Computed values

1. (101) surface of α-cristobalite SiO2 bearing 2.4 trimethylsiloxy and 2.4 OH groups per square nanometer, surface Si atom (bonded to O and 2 C, and to F of the adsorbate; 1.4 Å below the adsorbate-free surface's top heavy atom; one of 2 alike) beside reacted ClF3 (split into CH3Cl (with CH3 from the slab, with no bond to the surface), CH3F (with CH3 from the slab, with no bond to the surface) and 2 × F (on Si)), at a coverage of 0.61/nm²: HSE06 ΔSCF on r²SCAN+rVV10 geometries (remark: its lab check passed, but had no case like this; one of several forms of this termination; other products may be lower) core-level Si 2p3/2 binding energy (from the vacuum level of the adsorbate-free surface, calibrated to one measured line) 106.89 eV, core-level Si 2p3/2 binding-energy shift (relative to the substrate's own line) -0.98 eV
2. IrSi (Pnma), jump of one host Ir atom into a neighboring Ir vacancy, 3.04 Å jump with fractional vector 0, -0.5, -0.41: RPBE (remark: not checked against measurements; the crystal distorts easily, so it may depend on the cell; may depend on the cell's size) energy barrier 2.18 eV
3. a single W adatom on one layer of pseudomorphic Ag on Mo(110): r²SCAN+rVV10 (remark: this method missed its lab check on metal adatoms; the clean slab's structure differs between functionals; the added element's arrangement is assumed) adsorption energy from the free atom (negative if bound) -2.739 eV
4. dissociation step WO((CH3)3CN)(ad) → WO(ad) + (CH3)3CN(ad) on the W(110) slab: rev-vdW-DF2 (remark: this method missed its lab check; an earlier saddle may be higher) activation barrier from the adsorbed reactant 0.90 eV
5. Si0.5Ge0.5(100)-2×1 capped with one F per dimer atom, etch step (*Si)2GeF2 + F(g) → (*Si)GeF3 + *Si• (F• breaking the Ge-Si back bond, from the Ge side; once the site has reacted with 1 F2), reactant-state bonds at one Ge centre: r(Ge–F) = 1.72/1.77 Å, r(Ge–Si) = 2.39/2.40 Å, cell area = 1.22 nm²: r²SCAN+rVV10 (remark: one random arrangement of the alloy; the etchant has already bound at the start; the saddle may be that of another motion) zero-point correction to the transition-state energy (relative to the separated reactants) 0.02 eV
6. amorphous InGaZnO4, O atom (bonded to 2 In, 1 Ga and 1 Zn; 3.70 Å from the defect) at interstitial H (charge +1; as a hydroxyl; nearest metals Zn at 2.5 Å, Zn at 2.5 Å, In at 2.6 Å, In at 2.8 Å and In at 3.1 Å): HSE06 on r²SCAN geometries (remark: such values missed their lab check; a learned potential made the glass; includes a lasting rearrangement of the glass) quadrupole coupling C_Q of ¹⁷O 1.82 MHz
7. free-standing ZrO2 slab (parent phase: polar orthorhombic Pca21, orientation: (111), cation layers: 5), polarization along c, H2O adsorbed on both sides, 5 per side per 46 Å² surface cell: r²SCAN+rVV10 (remark: not checked against measurements) mean bond length of OH bound to 2 cations (at the polarization's negative face) 2.16 Å, mean Bader charge of OH bound to 2 cations (at the polarization's negative face) -0.69 e, mean Bader charge of H2O bound to no cations (at the polarization's negative face) 0.00 e, mean bond length of H2O bound to 1 cation (at the polarization's negative face) 2.36 Å, mean Bader charge of H2O bound to 1 cation (at the polarization's negative face) 0.01 e
8. amorphous Si3N4 with 4.3 NH2 and 4.3 NH per 100 Å² of surface, RuO4 adsorbed on a full inhibitor layer of benzotriazole (bound by benzotriazole + NH2* → C6H4N3* + NH3; 3.4 per nm²), less one molecule per cell,, at a gas pressure of 10 Pa, in a 1.16 nm² simulation cell: transition-state theory on HSE06-D3(BJ)//r²SCAN+rVV10 (remark: not checked against measurements; one patch of a glass that a learned potential made; the slab has a lower form; with estimated vibrations) log10 of the equilibrium fractional coverage by the intact molecule, ignoring reactions (250 °C) -5.7
9. amorphous H12Si108 (a-Si:H, 10 at.% H), one triplet O2 molecule: PBE0-D3(BJ) on r²SCAN+rVV10 geometries (remark: not checked against measurements; a learned potential made the glass; the search can miss sites where the gas takes an electron or reacts; for the intact gas, which may also react with the glass; in some cells the gas is partly an ion, which semilocal DFT favours, or some of the gas's spin passes to the glass, or another electronic state may be lower) solution energy at the lowest site (from the free gas, negative if bound, median over 5 cells) 0.00 eV
10. Pd in place of one Si atom 4.9 Å below the Ni/Si-terminated NiSi(111) surface, axes b < a < c: BEEF-vdW on rescaled rev-vdW-DF2 geometries (remark: the same calculation in rev-vdW-DF2 missed its lab check on pure metals) substitution energy (Pd taken from solid Pd, Si returned to solid Si) 1.19 eV
11. gas-phase reaction WF3Cl3 → WF3Cl2 + Cl: r²SCAN-D4//PBE0-D3(BJ) bond dissociation enthalpy at 298 K 294.8 kJ/mol
12. aqueous reaction HOOCCOOH + Sn(OH)3(OSn(OH)3) → Sn(OH)3(OC(O)(C(O)(OH))) + Sn(OH)4, un-ionized molecules at 1 M in pure water, without explicit solvation: PBE0-D3(BJ)/SMD//B3LYP-D4 (remark: checked against only a few measurements) Gibbs energy of reaction at 25 °C -14.0 kJ/mol
13. pseudomorphic Pd on monolayer MoS2, 1 monolayer: r²SCAN+rVV10 work function 4.87 eV, shortest distance from the first layer to substrate S 2.42 Å, Bader charge per atom of the first layer 0.09 e, magnitude of the top layer's Hirshfeld spin moment per atom 0.00 μB, top layer's d-band centre relative to the Fermi level -2.12 eV
14. first intermediate in the aqueous cleavage of the Si-O bond of Si(CH2SiH3)(OH)2-OSiH3 (a cluster model of a low-k film or a silane's monolayer) by HF, 3 further explicit waters, etchant at 1 mol/L, associative path; at this point: adduct: B3LYP-D4/C-PCM Si-O distance (bond to the leaving group) 1.743 Å, Si-F distance (new bond) 1.802 Å, angle between the new bond and the bond to the leaving group 175 degrees
15. gaseous [Ti(NMe2)4]2: PBE0-D3(BJ) Ti-N distance (centre to ligand) 1.900 Å, intrinsic atomic orbital charge on the central Ti 1.32 e, Bader charge on the central Ti 2.12 e, distance between the two central atoms 5.747 Å
16. the gas-phase dissociative electron attachment e⁻ + GeF2(OH)2 → GeF2(OH) + OH⁻: PBE0-D3(BJ)//ωB97X-D3(BJ) (remark: not checked against measurements) thermochemical threshold energy at 0 K 2.69 eV